DFT results

Pd$_3$Ge$_4$ (R-3m), wavelength: 633, thickness: 10
functional: PBEsol, from the optical spectrum
free-carrier plasma frequency ω$_p$: 6.32 eV